compound & space group & system & method & remark & result \\
\hline
SrSe$_3$ & P$\bar{4}$2$_1$m, No. 113 & in the SrS$_3$ lattice & HSE06 & - & computed lowest direct band-gap energy E$_{dir}$ 2.063 eV \\
D03 Fe$_3$Ga & - & at 6 GPa & HISS & doubtful: the result may have an error that comes from the set-up or the analysis & lowest Γ-point phonon frequency excluding acoustic modes (imaginary reported as negative) -314.3 cm⁻¹ \\
HfPd$_5$Zn & P4/mmm, No. 123 & - & PET-OMat-S (machine-learned potential) & - & G$_H$ 52.16 GPa; VRH Young's modulus 138.6 GPa; stiffness matrix element C11 194.6 GPa; stiffness matrix element C12 102.3 GPa; stiffness matrix element C13 114.9 GPa; stiffness matrix element C33 163.9 GPa \\
CsRb$_2$KH$_4$ & P4/mmm, No. 123 & (001) in-plane biaxial strain of -3% & r²SCAN & - & mean atomic volume 26 Å3/atom \\
ZnCdSb$_2$P$_2$ & P1, No. 1 & - & r²SCAN & - & mean atomic volume 25 Å3/atom \\
CsLaO$_2$ & R3m, No. 160 & - & PBEsol & doubtful & m$_h$* (harmonic average over directions) 2.920 m_e \\
InSb & R$\bar{3}$m, No. 166 & - & HSE06 & - & average DOS within approximately ±0.2 eV of the Fermi level 0.556 states/eV per atom; average Fermi velocity 10.64 10⁵ m/s \\
TiIrCoGe & I$\bar{4}$m2, No. 119 & uniaxially strained by +1% along [001] & r²SCAN & - & lattice constant a 3.861 Å; lattice constant c 7.160 Å; crystallographic density D$_x$ 11.57 g/cc; average distance from each atom to its closest neighbor 2.633 Å; shortest Ti–neighbor distance in the first coordination shell 2.633 Å; first-shell Ti bond distance (max.) 2.730 Å \\